DFT results

MoCoNiSi6 (I4mm) | DFT-PBE | average volume per atom 14.0 Å³ per atom